DFT results

formula, space group, case, method, remark, result
Pt3AuZn4, "P4/mmm, No. 123", +1.5% uniaxial strain parallel to [100], SCAN+rVV10, -, density of states within about 0.2 eV of the Fermi energy 0.229 states/eV per atom
ZrTiPt2Pd4, "P4/mmm, No. 123", -, rev-vdW-DF2, -, density of states within about 0.2 eV of the Fermi energy 0.401 states/eV per atom
Ru2B3, "P63/mmc, No. 194", -, WC, -, density of states within about 0.2 eV of the Fermi energy 0.188 states/eV per atom
HfZrMoN2, "Cm, No. 8", -, SOGGA, -, density of states within about 0.2 eV of the Fermi energy 0.321 states/eV per atom
Zr2TiGa3, "P4/mmm, No. 123", -, HSE06 hybrid DFT, -, density of states within about 0.2 eV of the Fermi energy 0.665 states/eV per atom
Y4Hf3, I4/mmm, -, optB88-vdW, -, density of states within about 0.2 eV of the Fermi energy 1.553 states/eV per atom
1T-NbS2, -, "uniaxial ε_[0001] = -1.5%, ε_⊥ = 0", r2SCAN+D3(BJ), -, density of states within about 0.2 eV of the Fermi energy 0.600 states/eV per atom; mean Fermi velocity ⟨v_F⟩ 4.539 10⁵ m/s
TaMoCo6, "I4mm, No. 107", -, PBEsol+SOC, -, density of states within about 0.2 eV of the Fermi energy 1.127 states/eV per atom
AgIn8, "I4/mmm, No. 139", -, r2SCAN meta-GGA, -, density of states within about 0.2 eV of the Fermi energy 0.422 states/eV per atom
CrGa2, "P6/mmm, No. 191", -, LDA (VWN), -, density of states within about 0.2 eV of the Fermi energy 0.696 states/eV per atom; mean Fermi velocity ⟨v_F⟩ 3.261 10⁵ m/s; spin polarization P close to the Fermi level 26.95 %; highest spin moment of any atom 2.414 μB
Hf3TaBi2As2, "P3m1, No. 156", -, HSEsol, -, density of states within about 0.2 eV of the Fermi energy 0.281 states/eV per atom
TiWPt2Al4, "Pmm2, No. 25", "(001) biaxial strain, ε_∥ = -3%, ε_⊥ = 0", rMS-RPBEl, -, density of states within about 0.2 eV of the Fermi energy 0.479 states/eV per atom
PdAuAg2In6, "P2, No. 3", lattice fixed to that of PdAuAg2Sn6, GGA-PBEsol, -, density of states within about 0.2 eV of the Fermi energy 0.397 states/eV per atom
Cu3TlS6, "Cmmm, No. 65", -, r2SCAN meta-GGA, -, density of states within about 0.2 eV of the Fermi energy 0.665 states/eV per atom
TaV2, "Cmmm, No. 65", +1.6% uniaxial strain parallel to [100], vdW-DF-C09, -, density of states within about 0.2 eV of the Fermi energy 1.622 states/eV per atom
TaNbC2, "P-3m1, No. 164", under an applied pressure of 8 GPa, DFT-LDA, doubtful, density of states within about 0.2 eV of the Fermi energy 0.474 states/eV per atom